Simulation summary

compound & symmetry & system & functional & result \\
\hline
Y$_{4}$P$_{3}$Se & No. 139 & - & rev-vdW-DF2 & density of states within about 0.4 eV of the Fermi energy 0.224 states/eV per atom \\
Pt2ZnGa2 & P-3m1 & - & optB86b-vdW & density of states within about 0.4 eV of the Fermi energy 0.314 states/eV per atom \\
LaIrNi$_{2}$ & No. 160 & Mn substitutional on Ir, sublattice concentration 1/8 & DFT (r2SCAN) & density of states within about 0.4 eV of the Fermi energy 0.737 states/eV per atom; spin polarisation of the electronic states near the Fermi level -0.88 %; total spin moment m$_{s}$ of the cell 3.063 μ_B; maximum site-projected spin moment 3.575 μ_B \\
HfAuAg & No. 129 & neutral Ag-on-Au antisite defect, cell size N$_{atoms}$ = 24 & hybrid DFT (HSE06) & density of states within about 0.4 eV of the Fermi energy 0.342 states/eV per atom \\
ScCo$_{4}$Zn & No. 216 & neutral Zn vacancy defect, cell size N$_{atoms}$ = 24 & DFT-PBEsol & density of states within about 0.4 eV of the Fermi energy 1.203 states/eV per atom; spin polarisation of the electronic states near the Fermi level -53.62 %; total spin moment m$_{s}$ of the cell 17.8 μ_B; maximum site-projected spin moment 1.304 μ_B \\
In6GaTe6Se & Cm & neutral Ga-on-Te antisite (site 1 of 6), 42-atom cell & DFT-PBEsol & density of states within about 0.4 eV of the Fermi energy 0.355 states/eV per atom \\
Nb5Ru6Pt & Immm & - & DFT-PBEsol & density of states within about 0.4 eV of the Fermi energy 0.756 states/eV per atom; Voigt–Reuss–Hill shear modulus 84.24 GPa; Young's modulus (Voigt–Reuss–Hill average) 228.2 GPa; polycrystalline Poisson's ratio ν (Hill average) 0.354; polycrystalline longitudinal elastic wave velocity v$_{l}$ 5.710 km s⁻¹; polycrystalline shear wave velocity 2.711 km s⁻¹ \\
HfZr$_{3}$C$_{2}$N$_{2}$ & No. 25 & - & DFT (r2SCAN) & density of states within about 0.4 eV of the Fermi energy 0.225 states/eV per atom \\